Simulation summary

We ran r2SCAN+U on Ti2F5 in C2/c and found that its volume is 13.7 Å³/atom.